{"compound": "Lu₄S₄TeSe", "space_group": "C2/m", "method": "r²SCAN+SOC", "electron effective mass m* [m_e]": 0.37}
{"compound": "In₇P₆As", "space_group": "R3m", "method": "MGGAC", "electron effective mass m* [m_e]": 0.11}
{"compound": "LuNbO₄", "space_group": "P4/nbm", "method": "r²SCAN+D3(BJ)-ATM", "electron effective mass m* [m_e]": 3.29}
{"compound": "AgZn₂AlSe₂S₂", "space_group": "Fmm2", "method": "r2SCAN", "electron effective mass m* [m_e]": 0.18}
{"compound": "Cs₃AuI₂", "space_group": "I4/mmm", "method": "r²SCAN+D3(BJ)", "electron effective mass m* [m_e]": 0.57}
{"compound": "IBrCl2", "space_group": "P-1", "method": "rVV10", "electron effective mass m* [m_e]": 0.48}
{"compound": "CaAg2Se2", "space_group": "I4/mmm", "method": "MS0", "electron effective mass m* [m_e]": 0.13}
{"compound": "SnPb₃O₆", "space_group": "R3", "method": "HLE17", "electron effective mass m* [m_e]": 1.80}
{"compound": "KLaTi2O6", "space_group": "C2/m", "method": "HSE06", "electron effective mass m* [m_e]": 1.12}
{"compound": "Cs₂LiAg₃F₆", "space_group": "C2", "method": "r²SCAN+D4", "electron effective mass m* [m_e]": 0.53}
{"compound": "SrAl₂S₂Se₂", "space_group": "Cccm", "method": "SG4", "electron effective mass m* [m_e]": 0.25}
{"compound": "Cs3SO4F", "space_group": "P-43m", "method": "MS2", "electron effective mass m* [m_e]": 0.47}
{"compound": "ScMoN₃", "space_group": "Cmcm", "method": "r2SCAN", "electron effective mass m* [m_e]": 0.76}
{"compound": "BaAl₂Te₄", "space_group": "Cccm", "method": "r²SCAN+D4", "electron effective mass m* [m_e]": 0.33}
{"compound": "NbOIBr2", "space_group": "C2", "method": "rVV10", "remark": "doubtful: two programs disagree under rVV10", "electron effective mass m* [m_e]": 4.23}
{"compound": "Mg₂HgZnS₄", "space_group": "I4̄2m", "method": "r2SCAN", "electron effective mass m* [m_e]": 0.22}